Calculated properties

Sr2SnTe3 (space group C2/c) by r²SCAN => E_form -1.4 eV/atom
CrPd₃Au₂ (space group C2/m, #12), W substitutional on Cr, 1 in every 6 substituted by r²SCAN (remark: not the ground state) => DOS within ~0.4 eV of E_F 0.629 states/eV per atom, degree of spin polarisation around E_F 38.84 %, total magnetization of the cell 18.76 Bohr magnetons, maximum local spin moment 3.497 Bohr magnetons